DFT results

Crystal	Space group	Case	Functional	Remark	Result
α-quartz SiO2(0001) with 9.7 geminal silanols per nm²	-	surface O atom (bonded to H and Si, and to Mo of the adsorbate; donating an H bond to O; 0.2 Å above the adsorbate-free surface's top heavy atom) beside intact adsorbed MoOCl4, coverage 0.70 per nm²	r2SCAN ΔSCF on r2SCAN+rVV10 geometries	its lab check passed, but had no case like this	binding energy Eb of the oxygen 1s level with respect to the vacuum level of the surface without adsorbates (calibrated to one measured line) 538.68 eV; O 1s core-level shift with respect to the substrate line 0.67 eV; initial-state contribution to the O 1s core-level shift relative to the substrate peak 0.63 eV; final-state contribution to the O 1s core-level shift relative to the substrate peak 0.04 eV
CH2N4 in water	-	singlet, protonated at ring N; ligand, in any protonation state: tetrazolate	B3LYP-D4/C-PCM with no outer waters	-	r(N–H) for the most positive H 1.022 Å; vibrational ZPE 123.2 kJ/mol
electron attachment to an isolated ZnH(NiPr2) molecule with dissociation into neutral ZnH and the NiPr2⁻ anion	-	-	r2SCAN-D4//ωB97X-D3(BJ)	not checked against measurements	thermochemical threshold at 0 K 2.25 eV
aqueous cleavage of the Si-Si bond of SiH3-SiH3 (a cluster model of silicon) by HO2⁻ (keeping its O-O bond)	-	microsolvated by 3 extra waters, 1 mol/L etchant, associative route	ωB97M-V/C-PCM//B3LYP-D4	this method missed its lab check; the change with temperature is unreliable	log10 of the reaction rate per bond in 1/s from the Eyring equation at 80 °C with 1 M etchant 4.4
β-Si3N4	P6_3/m	substitutional carbon impurity at the silicon site adjacent to a substitutional germanium impurity at the silicon site, charge 0, Cs symmetry, local vibrational mode: the highest of 4, mostly of atoms other than the defect's C, in a phonon gap	DFT-r2SCAN	-	mode kinetic energy fraction on N at 1.56 Å from the defect's C 0.30; KE(N)/KE(mode) for N at 1.54 Å from defect C (higher ratio of 2 such atoms) 0.14; fraction of the mode's kinetic energy on an N atom 1.54 Å from the defect's C (smaller fraction of 2 such atoms) 0.14; fraction of the mode's kinetic energy on a nearby N atom (larger contribution of 2 such atoms) 0.07; modal KE fraction (nearby N, lower value of 2) 0.06; mode kinetic energy fraction on the defect C 0.03
one carbon atom introduced into the amorphous TiSi structure	-	mean across supercells	r2SCAN on a learned potential's geometries	a learned potential made the glass	mean hop length along the easiest endless path 1.3 Å
4H-SiC	P63mc	interstitial Fe, in the lowest form on its migration path	DFT-PBEsol	a rival form or path lies close; not checked against measurements	relaxation volume at charge +2, Fermi level at the top of the valence band 4.9 Å³; defect relaxation volume in charge state +2 at EF = E_CBM 5.3 Å³
amorphous In_1Al_1Zn_1O_x	-	-	DFT-r2SCAN	a learned potential made the glass; not checked against measurements	electron effective mass (mean) 0.311 mₑ; high-frequency dielectric constant 3.66; density 5.12 g/cm³
Al/Co-terminated CoAl(110) slab with adsorbed Al(iPr-amd)(CH3)	-	iPr-amd: N,N'-diisopropylacetamidinate	RPBE//rev-vdW-DF2	the same calculation in rev-vdW-DF2 missed its lab check; some starts fell apart, so it may be short-lived	energy of formation from Al(s), CH4(g), NH3(g) and H2(g) 7.90 eV
Ru(0001) (clean surface)	-	full inhibitor layer of phenylphosphonic acid (bound by PhPO3H2 → PC6H6O3* + ½ H2), 1.57 nm² supercell, coverage of 1.9 molecules/nm²	r2SCAN+rVV10	-	electronic work function (eWF) 3.63 eV
InGaZnO4 with an amorphous structure	-	In atom (bonded to 5 O; 2.52 Å from the defect) at interstitial H (charge +1; as a hydroxyl; nearest metals In at 2.5 Å, Ga at 2.6 Å, Ga at 2.7 Å, Zn at 2.7 Å and In at 3.0 Å)	LAK on r2SCAN geometries	such values missed their lab check, which had only other elements; a learned potential made the glass	nuclear quadrupole interaction constant C_Q(¹¹⁵In) 212 MHz
α-AlF3(01-12) at its fivefold site	-	reaction Al* + 3 F* + CH3CN(g) → Al vacancy + AlF3(CH3CN)(g) at a top Al atom (originally bonded to 5 F), 1.92 nm² cell	HSE06-D3(BJ)//r2SCAN+rVV10	not checked against measurements	overall reaction energy per removed atom 3.80 eV
gas-phase ion-pair formation e⁻ + CoCp(CNMe) → CoCp⁺ + CNMe⁻ (as loosely held pieces) + e⁻	-	CNMe: methyl isocyanide	r2SCAN-D4//ωB97X-D3(BJ)	not checked against measurements	thermochemical threshold at 0 K 9.35 eV
C	Fd-3m	O on C's site, charge +1, spin 1/2, about C3v symmetry, nucleus: C with 4 C at 1.53 to 1.54 Å, 3.71 Å from the atom with the most spin, mean of 3 alike	r2SCAN on HSE06 geometries	-	Voronoi spin population of the atom 0.011 electrons
a vacancy of Sn in free-standing monolayer SnSe (puckered)	-	-	DFT-HSE06	-	favoured charge state q for EF in the middle of the gap -2 e; maximum stable defect charge q_max 0.00 e; lowest stable charge state -2 e
InAl7N8	Cm	interstitial Mo, an ordered alloy	r2SCAN with HSE06 band edges	a lower state may be missing; less sure for a partly filled d or f shell; an unsure finite-size correction; the host's gap may be too narrow	(+3/+4) transition level above the valence band 0.71 eV; (+3/+4) transition level below the conduction band 3.82 eV; (+2/+3) triple donor level above the valence band 1.87 eV; (+2/+3) triple donor level below the conduction band 2.66 eV; (+1/+2) double donor level above the valence band 2.75 eV; (+1/+2) double donor level below the conduction band 1.78 eV
dissociative electron capture by gaseous RuFCl3 to give RuFCl2⁻ and atomic chlorine	-	-	CCSD(T)//ωB97X-D3(BJ)	not checked against measurements; some of this molecule's thresholds have a large triples correction; a ground state's spin is unsure	thermochemical threshold at 0 K -1.34 eV
gas-phase dissociative electron attachment e⁻ + TaCl2(NMe2) → TaCl2 + NMe2⁻	-	-	r2SCAN-D4//ωB97X-D3(BJ)	not checked against measurements; a ground state's spin is unsure	thermochemical threshold at 0 K 3.51 eV
gas-phase dissociative ionization e⁻ + AlH3(thf) → AlH3⁺ + THF + 2 e⁻	-	thf: tetrahydrofuran	B2GP-PLYP-D3(BJ)//ωB97X-D3(BJ)	not checked against measurements	thermochemical threshold at 0 K 11.39 eV
polar orthorhombic (space group No. 29) ZrO2 co-substituted with Al (6.25% of cation sites) and Ge (3.12% of cation sites) plus compensating O-site vacancies (1.56% of O sites)	-	no applied stress, one SQS realization with cell contents Zr29Al2GeO63	DFT-r2SCAN	the polar phase is strongly distorted	εr^S (static, mean) 31.0; static dielectric constant along the long a axis at fixed strain 20.4; strain-clamped static dielectric constant εbb 30.8; static dielectric constant along the polar c axis at fixed strain 41.7
gas-phase reaction Mo2O4Br4 → 2 MoO2Br2	-	-	rev-vdW-DF2//PBE0-D3(BJ)	not checked against measurements	Δ_dissH(298 K) 16.6 kJ/mol
cubic Y2O3	-	yttrium-site vacancy, charge +2, spin 3/2, on the Y site with 6 O at a mean 2.28 Å, about C2 symmetry, nucleus: O with 3 Y at 2.28 to 2.40 Å, with the most spin, mean of 2 alike	r2SCAN on HSE06 geometries	the state is in doubt; the ground state is unsure	¹⁷O nuclear quadrupole coupling e²Qq/h -14.9 MHz; Voronoi spin population of the atom 0.810 electrons
Al-Sc compound Al3Sc	-	{100}-microfaceted close-packed step (A step) on the (111) surface, L12 structure, unreconstructed, one layer high, from the vicinal (112) surface with terraces 6.7 Å wide, second lowest-energy edge termination in PBEsol at midway chemical potentials, whose least coordinated atom is Al with 7 neighbours, with 0.33 fewer Sc atoms per period than the crystal and its terraces would have, mean over the Al atoms with 7 neighbours within 3.46 Å	DFT-PBEsol	-	outward relaxation perpendicular to the vicinal surface relative to the bulk-terminated position -0.09 Å; mean signed deviation of bond lengths from their bulk values -1.4 %
Si(001)-(2×1):H surface (termination intact outside the sites involved)	-	band of the symmetric Si-H stretch of SiH3 bonded to Ge (2 modes per cell) at the reacting site after the step Si2H6(g) → SiH3* + SiH3* (at neighbouring atoms of two dimers in one row (bare Ge and bare Ge)), 2.4 nm² per periodic cell	DFT-PBEsol	not checked against measurements; the product may have lower forms	IR intensity per cell with the field normal to the surface 34 km/mol
the gas-phase ligand exchange PtCl2(CO)2 + SiH3N(CH3)2 → Pt(N(CH3)2)Cl(CO)2 + SiH3Cl	-	-	ωB97X-D3(BJ)	-	ΔS‡(298 K, 1 bar) relative to separated reactants on the singlet surface -210.1 J/(mol K); zero-point energy correction to the activation enthalpy from separated reactants (singlet pathway) 10.0 kJ/mol
gas-phase reaction Ag(hfac)(NCMe) → Ag(hfac) + MeCN	-	NCMe: acetonitrile, hfac: hexafluoroacetylacetonato	a collision-limit estimate on ωB97M-V//PBE0-D3(BJ)	not checked against measurements	upper limit of log10 k∞ (k∞ in s⁻¹) at 200 °C 6.4; upper limit of log10 k∞ (k∞ in s⁻¹) at 300 °C 8.2; upper limit of log10 k∞ (k∞ in s⁻¹) at 400 °C 9.5
a free-standing (-111) film of 3 cation layers cut from monoclinic (P21/c) ZrO2	-	with 4 H2O taken up on each face per 44 Å² cell	one-shot HSE06 on r2SCAN+rVV10 orbitals and geometries	this method missed its lab check; some molecules are loosely bound and turn easily; sensitive to the arrangement of H; the k-mesh can miss a band edge	ionization energy from the bulk VBM at the surface with the higher vacuum level 7.29 eV; IP (bulk VBM, lower-vacuum-level side) 6.37 eV
amorphous In-Ga-Zn oxide (In:Ga:Zn = 2:1:1)	-	O atom (bonded to 3 In and 1 Ga at 1.83 to 2.33 Å), defect-free, quenched sample 4	r2SCAN with semicore states	such values missed their lab check; a learned potential made the glass	oxygen-17 quadrupolar coupling C_Q -2.50 MHz
Rh	Fm-3m	helium interstitial, in equilibrium with helium at 1 bar, assuming no compound precipitates	PBEsol on rescaled r2SCAN geometries	not checked against measurements	base-10 logarithm of the solid solubility of helium at 100 °C in atoms per matrix atom -75.5; base-10 logarithm of the solid solubility of helium at 400 °C in atoms per matrix atom -44.2; base-10 logarithm of the solid solubility of helium at 800 °C in atoms per matrix atom -29.7
bare W(110)	-	reaction RuCpEt(CO)2 → Ru(C5H5)Et(CO)* + CO* (RuCpEt(CO)2 = dicarbonyl(cyclopentadienyl)(ethyl)ruthenium), 1.13 nm² cell	rev-vdW-DF2//r2SCAN+rVV10	r2SCAN+rVV10 missed its lab check on barriers; a higher saddle may lie on the way; an unconfirmed saddle	activation energy from the adsorbed state 0.21 eV; energy of the transition state with respect to the separated reactants -3.69 eV
CuAl2	I4/mcm	Cl trapped at a vacancy of Cu	DFT-r2SCAN	not checked against measurements	base-10 logarithm of the number of vacancies per host atom needed to bind half of the chlorine atoms at 100 °C -11.4; base-10 logarithm of the number of vacancies per host atom needed to bind half of the chlorine atoms at 400 °C -7.0; base-10 logarithm of the number of vacancies per host atom needed to bind half of the chlorine atoms at 800 °C -5.0
gas-phase reaction AsH2(vinyl) → AsH3 + C2H2	-	-	ωB97M-V//PBE0-D3(BJ)	not checked against measurements	ΔH_rxn at 298 K 144.9 kJ/mol; ΔGr at 298 K and 1 bar 106 kJ/mol; ΔGr at 500 K and 1 bar 80 kJ/mol; ΔGr at 700 K and 1 bar 53 kJ/mol